When the oxidation by aqueous H₂O₂ of the Si–Si bond in silicon modeled as a Si(OH)₃–SiH(SiH₃)₂ cluster (stepwise oxidation mechanism, 3 additional explicit waters, etchant concentration 1 mol/L) is calculated with ωB97M-V/SMD//B3LYP-D4 (remark: this method missed its lab check), the gas-phase ΔEel part of the activation Gibbs energy at 25 °C is -33.7 kJ/mol, the implicit solvation contribution to the free energy barrier at 25 °C is 72.3 kJ/mol, the contribution of the zero-point energy change to the free energy of activation at 25 °C is 4.5 kJ/mol, the thermal contribution to the activation enthalpy (excluding zero-point energy) at 25 °C is -4.6 kJ/mol and the entropic component of the activation free energy (−TΔS, 25 °C) is 64.5 kJ/mol.